With HSE06+D3, we obtain for Se2S (No. 1) (biaxially strained by -3.6% in the (001) plane) an average volume per atom of 31.0 Å3/atom. Calculations on ZrSe2 (R-3m) (on the lattice of SnSe2) with vdW-DF2 yield a bulk modulus B of 22 GPa. With HSE06+D3, we obtain for C4H10N4O2 (No. 14) (+3.6% shear deformation between [010] and [001]) a calculated electronic band gap of 5.77 eV. With BEEF-vdW, we obtain for LuCaNaH6 (No. 174) (biaxially strained by +0.8% in the (11-20) plane) (remark: doubtful) a harmonic mean of the directional hole effective masses of 1.542 m_e. Calculations on TlLi2ICl2 (No. 121) with rMS-RPBEl yield an average volume per atom of 29.4 Å3/atom. Calculations on Ba4Ni (Fdd2) (+1% biaxial strain in the (001) plane) with DFT (r2SCAN) yield a maximum first-shell Ni–neighbour separation r_max of 3.187 angstrom and a lattice strain perpendicular to the (001) planes of -0.769 %. With RPA@r2SCAN, we obtain for ZnNi2Hf (No. 123) a ΔE_f of -0.34 eV/atom. Calculations on Au3Co3Fe (No. 8) (under uniaxial strain of +3% in the [100] direction, other dimensions fixed) with hybrid DFT (HSE06) (remark: doubtful: the cells may be in different spin or electronic states, so their differences needn't come from the stated change) yield an electronic density of states near the Fermi level (within about 0.2 eV) of 0.275 states/eV per atom, a spin polarisation of the electronic states near the Fermi level of -23.54 % and a maximum local spin moment of 3.407 μ_B.